Computed values

* PtWZr6 in I4/mmm, at 3 GPa: HSE06 lowest optical phonon at the zone centre (negative if imaginary) 108.6 cm⁻¹
* In4As2NP in Cm, +3% uniaxial strain along [001]: r²SCAN lowest optical phonon at the zone centre (negative if imaginary) 37.71 cm⁻¹
* B19 PtTi in Pmma, uniaxially strained by +4.5% along [001]: PET-OMat-S (machine-learned potential) lowest optical phonon at the zone centre (negative if imaginary) 57.19 cm⁻¹
* Co2SbAsS2 in P21: HISS lowest optical phonon at the zone centre (negative if imaginary) 137.5 cm⁻¹
* Al4CoRu2 in R-3m: MACE-MPA-0 (machine-learned potential) lowest optical phonon at the zone centre (negative if imaginary) 99.02 cm⁻¹
* I6Na2PbSr in R3: r²SCAN lowest optical phonon at the zone centre (negative if imaginary) 33.64 cm⁻¹, mean electronic relative permittivity 3.807, long-wavelength refractive index (mean over directions) 1.951, birefringence (extraordinary less ordinary index) 0.004
* C4SiTiW2 in P3m1, -1% (0001) biaxial strain: r²SCAN lowest optical phonon at the zone centre (negative if imaginary) 66.41 cm⁻¹
* As4Hf3 in I-43d: GGA-PBEsol lowest optical phonon at the zone centre (negative if imaginary) 67.56 cm⁻¹